Simulation summary

At the scalar-relativistic r2SCAN level, the Sn–Ba pair (neutral atoms, isolated) (lowest state found, a positive value means Ba is the positive end of the dipole) shows a dipole moment at a separation of 2.4 Å of 8.14 D, a dipole moment at a separation of 2.6 Å of 6.92 D and a dipole moment at a separation of 2.8 Å of 8.07 D.

At the r2SCAN+rVV10 level, Si2Cl6 on bare NiSi(010), Miller indices referred to the Pnma cell with b as the short axis (adsorbed as the whole molecule, 0.89 per square nanometre) (remark: the thin slab distorts; the surface is metastable, as it has a lower form; at best metastable, as a reacted form is lower in r2SCAN+rVV10) shows a net Bader charge of the adsorbate of -0.07 e and a ΔΦ of -0.54 eV.

According to DFT (r2SCAN), Ag at the Σ7 (321)[-111] symmetric tilt grain boundary in bcc Mo (site of lowest segregation energy, one solute atom per 0.93 nm²) has a r_min(Ag–Mo) measured from the solute of 2.77 angstrom, a Bader charge of the silver solute of -0.48 e and a Voronoi cell volume of the Ag solute of 19.2 Å3.

At the transition-state theory on r2SCAN+rVV10 level, the reaction [C2H2O2]H* + RuO4 → [C2H2O2]ORuO2(OH)* at a full inhibitor layer of acetic acid (bound by AcOH + NH2* → C2H3O2* + NH3; 4.3 per nm²), less one molecule per cell, on a-Si3N4 with 4.3 NH2/nm² and 4.3 NH/nm² (in-plane cell area 1.16 nm², pressure of the gas 10 Pa) (remark: not checked against measurements; its edge-sharing tetrahedra may be unusually reactive; one patch of a glass that a learned potential made; the slab has a lower form; with estimated vibrations) shows an Arrhenius activation energy at 250 °C, relative to the adsorbed state of 1.25 eV, a log10 of the prefactor of the reaction from the adsorbed state in s⁻¹ at 250 °C of 11.8, a log k (base 10, k in s⁻¹) for the surface reaction from the adsorbed state at 250 °C of -0.2, a log10 of the reverse rate constant in s⁻¹ at 250 °C of -3.0 and a log10 of the probability of reaction per gas-surface collision at 250 °C of -10.2.

According to DFT (r2SCAN), the O-site F dopant in amorphous InGaZnO (In/Ga/Zn = 4/2/3) (site mean) (remark: a learned potential made the glass; not checked against measurements) has a reaction energy for filling the oxygen vacancy with ½F2 (charge state 0 → +1, Fermi level at the CBM, negative if favorable) of -4.89 eV.

At the binary-encounter-Bethe (BEB) theory on Hartree-Fock orbitals with an ωB97M-V threshold level, gaseous BMe2(OCH2CF3) (name: dimethyl(2,2,2-trifluoroethoxy)borane) (remark: not checked against measurements) shows a maximum total ionisation cross section by electron impact of 14.6 Å² and an electron kinetic energy at the ionisation cross-section peak (E_peak) of 94 eV.

According to DFT (r2SCAN), scandium-doped Hf0.5Zr0.5O2, monoclinic P21/c polymorph, 12.5% cation-site substitution, 3.12% of O sites vacant as compensation (epitaxially strained to the (001) plane of the polar phase at +2% biaxial strain, in its own lowest-energy orientation, single Hf14Zr14Sc4O62 SQS) (remark: not checked against measurements) has a short lattice constant of the pseudocubic cell of 5.155 angstrom, an intermediate pseudocubic lattice constant of 5.157 angstrom and a largest of the three pseudocubic cell lengths of 5.339 angstrom.

At the DLPNO-CCSD(T)/CBS//B3LYP-D4 plus ωB97M-V/SMD solvation level, the aqueous cleavage of the Si-N bond of SiF3-N(SiH3)2 (a cluster model of silicon nitride) by acid hydrolysis with H3O⁺ (3 further explicit waters, etchant at 1 mol/L, associative path) (remark: this method missed its lab check) shows a G(TS4) − G(separated reactants) for Si-N cleavage at 25 °C of 47.8 kJ/mol and a Gibbs free energy change from the separated reactants to the product complex at 25 °C of 5.9 kJ/mol.

According to HSE06 on r2SCAN geometries, slip by 1/2[1-10] on (111) in boron monoarsenide in F-43m (shuffle plane, 2% in-plane biaxial tension) (remark: not checked against measurements) has an unstable stacking fault energy γ_usf with in-plane relaxation also allowed of 3161 mJ/m².

According to rev-vdW-DF2, BN* on Rh(111) has a net Bader charge of the adsorbate of -0.43 e, a change in work function due to adsorption of one adsorbate per 1.01 nm² of 0.07 eV and a top harmonic vibrational frequency of the adsorbed species of 1121 cm^-1.

According to harmonic transition-state theory on r2SCAN+rVV10//rev-vdW-DF2, CH3C(O)CHC(CH2)O* + O* -> CH2C(O)CHC(CH2)O* + OH* on Ni (111) (remark: the same calculation in rev-vdW-DF2 missed its lab check on barriers; the barrier may be too low, as DFT didn't follow the whole path) has a log10 k_fwd (s⁻¹ per site, unit coverages) at 200 °C of 3.4, a log10 k_fwd (s⁻¹ per site, unit coverages) at 300 °C of 5.0, a log10 k_fwd (s⁻¹ per site, unit coverages) at 400 °C of 6.2 and a log10(k_rev/s⁻¹) at 300 °C, per site at unit coverages of 5.4.

According to rev-vdW-DF2//r2SCAN+rVV10, a full inhibitor layer of 1-hexyne (bound by BuCCH + H* → C6H11*) on amorphous SiO2 with 4.1 OH/nm² (surface cell area 1.45 nm², 3.4 molecules nm⁻²) (remark: r2SCAN+rVV10 missed its lab check on layers' densities and losses; one patch of a glass that a learned potential made; the slab has a lower form; this layer may not form) has a layer-averaged reaction energy per molecule of -1.60 eV and an adsorption reaction energy of the weakest-bound molecule in the layer (negative = exothermic) of -1.44 eV.

According to rev-vdW-DF2 on r2SCAN+rVV10 geometries, the reaction B-O + H2O → B-OH + H-O of one molecule with one B-O bond in BSG (Si30B8O72, B:Si = 4:15) (for one 1.36 Å bond taken as typical, with O (linking 1 B and 1 Si at 125°) displaced from the attacked B (3-fold coordinated by O)) (remark: not checked against measurements; the glass is a bond-switching model) has an energy of the pre-reaction complex relative to the gas-phase molecule and the bare glass of -0.37 eV.

According to ωB97M-V without VV10//ωB97X-D3(BJ), gaseous NCl (name: nitrogen monochloride) has a permanent dipole moment (PDM) of 1.19 D.

According to r2SCAN+rVV10, H2S adsorbed on H-terminated 4H-SiC(000-1), with one H on each top C atom (adsorbed as the whole molecule, 1.02 per square nanometre) has a minimum non-bonding H···H separation, adsorbate to surface of 2.32 angstrom and a largest S-H bond length change, adsorbed minus free molecule of 0.002 angstrom.

According to PBEsol + Boltzmann transport with a constant mean free path, La4B2CI5 in C2/m (relaxed using the r2SCAN functional, b the shortest axis and a the longest) (remark: the same calculation in r2SCAN missed its lab check; without dispersion, so weakly bound layers or chains may lie too far apart; a component's sign depends on the scattering that is assumed; so anisotropic that a polycrystal's value can lie far from the mean; numerically unsure, as it hardly conducts in one direction) has an ordinary ⟨R_H⟩ (295 K, B → 0, orientation average) of -47.5 ×10⁻¹⁰ m³/C.

According to HSE06 on r2SCAN geometries, an O atom (neighbours Ga at 1.83 Å (which has 4 O), In at 2.18 Å (5 O), In at 2.19 Å (5 O); 2.42 Å from the defect) at interstitial H (charge 0; as H on metal; nearest metals In at 2.3 Å, Ga at 3.1 Å, In at 3.1 Å, Zn at 3.2 Å and In at 3.2 Å) in low-density non-crystalline InGaZnO4 (mass density 5.24 g/cm³) (remark: a learned potential made the glass; this form is never the stable one in HSE06) has a s-like net spin within the atom's PAW radius of 0.004 electrons and a l = 1 projected spin population in the atom's PAW augmentation sphere of 0.079 electrons.

At the r2SCAN+rVV10 level, one Ru atom on substrate-free graphene with a V_6 hole (one C6 ring removed) and one F attached to each of its 6 rim atoms (at the relaxed adatom position) shows a Bader charge of Ru of 0.54 e, a Hirshfeld spin population of Ru, N↑ − N↓ of 1.92 μB, a total magnetic moment of 2 μB and a shortest Ru-C distance of 2.02 angstrom.

According to LC-ωPBE, a Si dangling bond with two Ge back bonds and one Si back bond near the interface between a HfO2/SiO2 stack and Si0.75Ge0.25(001) strained to the Si lattice constant (0.6 Å into the Si0.75Ge0.25 from interface 4, the lower (001) face of Si0.75Ge0.25 against SiO2, total charge 0, reaction: Si• + NH3 → Si-NH2 + H) (remark: one path at one site in one model; the bonds that change differ from those named; the released atom ends up bonded, not free; not checked against measurements) has a relative energy of the initial state (zero: separated neutral dangling bond and NH3 gas molecule) of 0.30 eV, a ΔE_TS vs. DB⁰ + NH3(g) of 1.76 eV and an energy of the final state with respect to the neutral dangling bond plus free NH3 of 1.11 eV.

According to ωB97M-V//PBE0-D3(BJ), the gas-phase reaction Zn(C2H5)(dmap) → Zn(C2H5)(CH3) + CH3N(CH3)CH2CHO (dmap: 1-dimethylamino-2-propoxide) (remark: this method missed its lab check on main-group barriers) has a ΔH‡(298 K), single step of 197.1 kJ/mol.

At the transition-state theory on rev-vdW-DF2//r2SCAN+rVV10 level, the reaction AsH3 → AsH2* + H* (with the H going to the surface's N or O, opening one of the surface's Si-N bonds) on amorphous Si2N2O with 1.7 NH2, 3.4 OH and 3.4 NH per nm² (1.18 nm² cell, gas at 10 Pa) (remark: this method missed its lab check on sticking probabilities; its edge-sharing tetrahedra may be unusually reactive; one patch of a glass that a learned potential made; the slab has a lower form) shows an Arrhenius activation energy at 250 °C, relative to the adsorbed state of 1.75 eV, a log k (base 10, k in s⁻¹) for the surface reaction from the adsorbed state at 250 °C of -5.4, a log10 of the reverse rate constant in s⁻¹ at 250 °C of -2.1 and a log10 of the forward rate per site in s⁻¹ at 250 °C, ignoring the reverse reaction of -14.2.

At the PBE0-D3(BJ)//ωB97X-D3(BJ) level, the gas-phase dissociative ionization e⁻ + RuCpEt(CO) → RuCpEt⁺ + CO + 2 e⁻ (remark: not checked against measurements) shows a thermodynamic threshold energy at 0 K of 8.83 eV.

According to a collision-limit estimate on PBE0-D3(BJ), the gas-phase reaction Sn(SiH3)Cl3 → SnCl3 + SiH3 (remark: not checked against measurements) has a maximum possible log10 k∞ at 200 °C, k∞ in s⁻¹ of -10.2, a maximum possible log10 k∞ at 300 °C, k∞ in s⁻¹ of -5.2 and a maximum possible log10 k∞ at 400 °C, k∞ in s⁻¹ of -1.7.

At the RPBE on r2SCAN geometries level, Al migration by the vacancy mechanism in VN in P-6m2 (on V's site, paired with a vacancy of V, rich limits set by the pure elements or spontaneous vacancies, ignoring other compounds) (remark: the same calculation in r2SCAN missed its lab check; a structure wasn't relaxed in its final electronic state; diffusion in real samples may be far faster) shows an activation energy of diffusion with equilibrium vacancies, V-rich of 6.00 eV and an activation energy of diffusion with equilibrium vacancies, N-rich of 4.05 eV.

According to CCSD(T)//ωB97X-D3(BJ), the gas-phase ion-pair formation e⁻ + MeOH → CH2OH⁺ + H⁻ + e⁻ (parent molecule: methanol) (remark: not checked against measurements) has a thermodynamic threshold energy at 0 K of 10.86 eV.

According to optB88-vdW//rev-vdW-DF2, the splitting of Ta((CH3)3CNH)(NH) into Ta(NH) and (CH3)3CNH (all species adsorbed) on nitrogen-terminated epsilon-TaN(10-11) (remark: this method puts whole depositions too far uphill) has a surface reaction energy ΔE, each adsorbate in its own cell of -0.02 eV.

According to ωB97X-D3(BJ), the gas-phase insertion pathway from AlCl3 + SiCl2 to Al(SiCl3)Cl2 has a ΔS of reaction at 1 bar and 298 K of -158.5 J/(mol K) and a change in zero-point energy on reaction of 5.5 kJ/mol.

At the r2SCAN+rVV10 level, Ru6/Ag(111) (most stable structure located, not reacted with the substrate) (remark: this method missed its lab check; the program warned about an electronic state) shows a single-atom removal energy, referenced to an isolated adatom on the surface of 2.52 eV.

At the CCSD(T)//ωB97X-D3(BJ) level, the GeHF2 + F⁺ + 2e⁻ channel in the electron ionization of gas-phase GeHF3 (remark: not checked against measurements) shows a thermodynamic threshold energy at 0 K of 22.91 eV.

According to harmonic transition-state theory on r2SCAN+rVV10//rev-vdW-DF2, *RuF5 + *AlCl2 → *RuF4 + *AlCl2F on Al-terminated RuAl(100) (remark: the same calculation in rev-vdW-DF2 missed its lab check on barriers) has a log10 k_fwd (s⁻¹ per site, unit coverages) at 200 °C of 5.5, a log10 k_fwd (s⁻¹ per site, unit coverages) at 300 °C of 6.8, a log10 k_fwd (s⁻¹ per site, unit coverages) at 400 °C of 7.8 and a log10(k_rev/s⁻¹) at 300 °C, per site at unit coverages of -17.5.

According to PBEsol (partly with r2SCAN force constants) + T-matrix and Boltzmann transport, a sodium-for-aluminum substitution (Na_Al) in zinc-blende aluminum monophosphide in F-43m (-2 charge state, 1 × 10²⁰ defects per cm³, excluding phonon scattering by free carriers) (remark: the same calculation in r2SCAN missed its lab check on dopants that give free carriers; the defect's scattering is probably a little low) has a 300 K lattice thermal conductivity with phonon MFPs boundary-limited to 20 nm of 8.73 W m⁻¹ K⁻¹, a 300 K lattice thermal conductivity with phonon MFPs boundary-limited to 100 nm of 16.0 W m⁻¹ K⁻¹ and a 300 K lattice thermal conductivity with phonon MFPs boundary-limited to 1000 nm of 25.2 W m⁻¹ K⁻¹.

According to DD-PBE0 + transition-state theory with r2SCAN prefactors, H interstitial in amorphous In-Zn-O (In:Zn = 1:1) (site mean) (remark: a learned potential made the glass; not checked against measurements) has a log10 k_hop(100 °C) in s⁻¹, minimum-E_a H⁺ transfer to a neighbouring O, defect charge +1 of 4.4, a log10 k_hop(250 °C) in s⁻¹, minimum-E_a H⁺ transfer to a neighbouring O, defect charge +1 of 6.9 and a log10 k_hop(400 °C) in s⁻¹, minimum-E_a H⁺ transfer to a neighbouring O, defect charge +1 of 8.1.